Calculated properties

1. Al4As3PO16 in #82: LDA (remark: doubtful: it includes the strain energy of another functional's geometry) alloy formation enthalpy from the I-4 parent compounds AlAsO4 and AlPO4 1.312 meV per atom